First-principles data

| formula | system | theory | remark | result |
|---|---|---|---|---|
| one Mo atom on free-standing monolayer 1H-MoSe2 with a vacancy of one Mo and all its six Se neighbours | where it lands, in a periodic sheet of 74 atoms | r²SCAN+rVV10 | - | HOMO energy relative to the vacuum level on the atom's side -5.38 eV; E_LUMO − E_vac (atom side) -4.74 eV |
| Na adatom on free-standing 1H-WS2 monolayer with a W monovacancy | where it lands, in a periodic sheet of 80 atoms | r²SCAN+rVV10 | - | HOMO energy relative to the vacuum level on the atom's side -4.77 eV; E_LUMO − E_vac (atom side) -4.46 eV |
| one Fe atom on free-standing monolayer 1H-WS2 with two neighbouring S vacancies in the upper face | where it lands from above, in a periodic sheet of 79 atoms | HSE06+rVV10 on r²SCAN+rVV10 geometries | - | HOMO energy relative to the vacuum level on the atom's side -5.45 eV; E_LUMO − E_vac (atom side) -4.25 eV |
| one Pt atom on free-standing monolayer 1H-MoS2 with O in place of one S of the upper face | where it lands from above, in a periodic sheet of 81 atoms | r²SCAN+rVV10 | - | HOMO energy relative to the vacuum level on the atom's side -5.76 eV; E_LUMO − E_vac (atom side) -4.30 eV |
| lone Cu atom on a substrate-free pristine 1H-MoTe2 single layer | where it lands, in a periodic sheet of 63 atoms | r²SCAN+rVV10 | - | HOMO energy relative to the vacuum level on the atom's side -4.10 eV; E_LUMO − E_vac (atom side) -3.83 eV |
| one Sr atom on a free-standing trigonal-prismatic (1H) MoS2 monolayer missing one S atom from its upper face | where it lands from above, in a periodic sheet of 80 atoms | HSE06+rVV10 on r²SCAN+rVV10 geometries | - | HOMO energy relative to the vacuum level on the atom's side -5.12 eV; E_LUMO − E_vac (atom side) -3.68 eV |
| single Sb adatom on a free-standing pristine 1T-HfSe2 monolayer | where it lands, in a periodic sheet of 48 atoms | HSE06+rVV10 on r²SCAN+rVV10 geometries | - | HOMO energy relative to the vacuum level on the atom's side -5.35 eV; E_LUMO − E_vac (atom side) -4.64 eV |
| one Ca atom on free-standing pristine monolayer 1T-PtSe2 | where it lands, in a periodic sheet of 48 atoms | r²SCAN+rVV10 | - | HOMO energy relative to the vacuum level on the atom's side -4.18 eV; E_LUMO − E_vac (atom side) -3.65 eV |
| single Bi atom on freestanding 1T-HfSe2 monolayer with two Se vacancies at nearest sites on opposite faces | where it lands, in a periodic sheet of 46 atoms | HSE06+rVV10 on r²SCAN+rVV10 geometries | the spin state depends on the k-mesh | HOMO energy relative to the vacuum level on the atom's side -5.08 eV; E_LUMO − E_vac (atom side) -4.76 eV |
| single Mn adatom on a free-standing pristine 1T-HfS2 monolayer | where it lands, in a periodic sheet of 48 atoms | HSE06+rVV10 on r²SCAN+rVV10 geometries | - | HOMO energy relative to the vacuum level on the atom's side -5.14 eV; E_LUMO − E_vac (atom side) -4.63 eV |
| one Al atom on a free-standing trigonal-prismatic (1H) MoS2 monolayer missing one S atom from its upper face | where it lands from above, in a periodic sheet of 80 atoms | HSE06+rVV10 on r²SCAN+rVV10 geometries | - | HOMO energy relative to the vacuum level on the atom's side -6.17 eV; E_LUMO − E_vac (atom side) -4.75 eV |
| one Co atom on free-standing pristine monolayer 1H-WSe2, at 6% biaxial tension | where it lands, in a periodic sheet of 81 atoms | HSE06+rVV10 on r²SCAN+rVV10 geometries | the spin state depends on the k-mesh | HOMO energy relative to the vacuum level on the atom's side -4.57 eV; E_LUMO − E_vac (atom side) -4.27 eV |
| one Ga atom on suspended single-layer 1H-WSe2 with two vertically aligned Se vacancies, one per face | where it lands, in a periodic sheet of 79 atoms | HSE06+rVV10 on r²SCAN+rVV10 geometries | - | HOMO energy relative to the vacuum level on the atom's side -4.95 eV; E_LUMO − E_vac (atom side) -4.15 eV |
| single Ta atom on freestanding 1T-PtS2 monolayer with two S vacancies at nearest sites on opposite faces | where it lands, in a periodic sheet of 46 atoms | HSE06+rVV10 on r²SCAN+rVV10 geometries | - | HOMO energy relative to the vacuum level on the atom's side -5.80 eV; E_LUMO − E_vac (atom side) -4.78 eV |
| free-standing monolayer 1H-MoSe2 with a vacancy of one Mo and all its six Se neighbours | in a periodic sheet of 74 atoms | r²SCAN+rVV10 | - | ε_HOMO relative to E_vac -5.34 eV; ε_LUMO relative to E_vac -5.01 eV |
| Pb adatom on free-standing 1H-WS2 monolayer with a W monovacancy | where it lands, in a periodic sheet of 80 atoms | HSE06+rVV10 on r²SCAN+rVV10 geometries | - | HOMO energy relative to the vacuum level on the atom's side -5.26 eV; E_LUMO − E_vac (atom side) -4.57 eV |